Computed values

r²SCAN predicts that a (11$\bar{2}$0) surface slab of Fe$_{6}$Co (about 10 Å thick ({321} on the underlying cubic axes), with Al for the outermost Fe) has a net spin moment of 2.13 Bohr magnetons per atom.